rhombohedral Ag8BiTe6 (space group No. 148); r2SCAN+rVV10; states at Fermi level with spin-orbit coupling 0.42 per eV per atom
Ti3AuO (space group Pm-3m); r2SCAN; states at Fermi level with spin-orbit coupling 0.67 per eV per atom
hexagonal AsC2TeTi4 (space group No. 187); r2SCAN; states at Fermi level with spin-orbit coupling 0.43 per eV per atom
orthorhombic Ir4Ti11Zn9 (space group No. 65); r2SCAN; states at Fermi level with spin-orbit coupling 0.45 per eV per atom; cohesive energy with spin-orbit coupling 4.23 eV/atom
orthorhombic Bi2Sn5Y3 (space group No. 65); r2SCAN+rVV10; states at Fermi level with spin-orbit coupling 0.43 per eV per atom
rhombohedral MnNa4S8Sn3 (space group No. 166); r2SCAN; states at Fermi level with spin-orbit coupling 0.28 per eV per atom
tetragonal PdPt6Sb (space group No. 123); r2SCAN; states at Fermi level with spin-orbit coupling 1.05 per eV per atom
triclinic Ir2Ni2Rh3 (space group No. 2); r2SCAN; states at Fermi level with spin-orbit coupling 1.25 per eV per atom; cohesive energy with spin-orbit coupling 5.38 eV/atom
tetragonal Ag4Au5 (space group No. 139); r2SCAN; states at Fermi level with spin-orbit coupling 0.27 per eV per atom
Rh2SnAs (space group P21/c); r2SCAN; states at Fermi level with spin-orbit coupling 0.18 per eV per atom
Ag3Au3Zn2 (space group Cmcm); r2SCAN; states at Fermi level with spin-orbit coupling 0.31 per eV per atom
rhombohedral Sr4Te3 (space group No. 166); r2SCAN+rVV10; states at Fermi level with spin-orbit coupling 0.19 per eV per atom